- fergusonite LuNbO4 (space group C2/c), (11-1) surface, ending in O over Lu: r²SCAN γ$_{surf}$ 1.31 J m-2
- (010) TaTe$_5$ surface (space group Cmcm, #63), terminated by 2 Te over Te: r2SCAN+rVV10 γ$_{surf}$ 0.15 J m-2
- (001) WCuSr$_2$O$_6$ surface (space group I4/m, #87), terminated by a half-occupied layer of Sr over O: r²SCAN γ$_{surf}$ 1.18 J m-2
- AgGaTeS (space group Cc), (010) surface, ending in GaS over Te: r2SCAN+rVV10 γ$_{surf}$ 0.47 J m-2
- (10-1) Pb$_2$O$_3$ surface (space group P2$_1$/c, #14), terminated by O over O and O: r²SCAN γ$_{surf}$ 0.56 J m-2
- Ba3Ta5O15 (space group P4/mbm), (100) surface, ending in O (out of TaO2) over TaO (out of TaO2) and Ba: r²SCAN γ$_{surf}$ 1.33 J m-2
- (110) cubic CrSrO$_3$ surface, terminated by a half-occupied layer of O over SrCrO: r²SCAN γ$_{surf}$ 1.21 J m-2
- (10-11) Mo$_6$AgS$_8$ Chevrel phase surface, terminated by a half-occupied layer of Ag over S: r²SCAN γ$_{surf}$ 0.49 J m-2
- Sc2CoSi2 (space group C2/m), (20-1) surface, ending in Sc over ScSi: r²SCAN γ$_{surf}$ 1.33 J m-2
- (110) orthorhombic SiSe$_2$ surface (space group Ibam, #72), terminated by Se over Se and 2 Si: r2SCAN+rVV10 γ$_{surf}$ 0.12 J m-2
- (10-1) AgNiCa$_3$ surface (space group P2$_1$/m, #11), terminated by CaAg over Ca: r²SCAN γ$_{surf}$ 0.63 J m-2
- (101) Fe$_2$As surface (space group P4/nmm, #129), terminated by Fe over Fe and As: r²SCAN γ$_{surf}$ 1.02 J m-2
- LuTiO3 (space group Pnma), (100) surface, ending in 2 O over Lu: r2SCAN+U γ$_{surf}$ 1.42 J m-2
- TbZnSn (space group P63/mmc), (10-14) surface, ending in Zn over Sn: r²SCAN γ$_{surf}$ 1.07 J m-2
- (001) Ga$_2$CoMn surface (space group P4/mmm, #123), terminated by a half-occupied layer of Mn over Ga: r²SCAN γ$_{surf}$ 1.60 J m-2
- (001) FeSc$_2$Si$_2$ surface (space group C2/m, #12), terminated by Sc over Si: r²SCAN γ$_{surf}$ 1.51 J m-2
- (201) InPd$_2$Dy$_2$ surface (space group P4/mbm, #127), terminated by Pd over Dy: r²SCAN γ$_{surf}$ 1.14 J m-2
- (210) ordered Hg$_{0.75}$Cd$_{0.25}$Te surface (space group P-43m, #215), terminated by a half-occupied layer of Hg over 2 Te: r2SCAN+rVV10 γ$_{surf}$ 0.41 J m-2
- (010) CaN$_6$ surface (space group Fddd, #70), terminated by 2 N over CaN$_2$: r²SCAN γ$_{surf}$ 0.41 J m-2
- (110) cubic double perovskite ReMgBa$_2$O$_6$ surface, terminated by 2 O over Ba$_2$MgReO$_2$: r²SCAN γ$_{surf}$ 1.08 J m-2
- (111) CrMg$_5$S$_6$ surface (space group C2/m, #12), terminated by Mg$_2$S$_2$ over MgCrS$_2$: r²SCAN γ$_{surf}$ 0.64 J m-2
- (010) AgBa$_2$Si$_3$ surface (space group Fddd, #70), terminated by a half-occupied layer of Ba over AgSi$_2$: r²SCAN γ$_{surf}$ 0.97 J m-2
- monoclinic SiP2O7 (space group P21/c), (001) surface, ending in O over O: r²SCAN γ$_{surf}$ 0.86 J m-2
- (01-12) Ba$_{10}$P$_6$O$_{24}$S surface (space group P-3, #147), terminated by BaO (out of Ba$_3$O) over O, O (out of PO$_3$), a half-occupied layer of Ba, PO$_2$ (out of PO$_3$), 2 Ba (out of Ba$_3$O) and Ba: r²SCAN γ$_{surf}$ 0.60 J m-2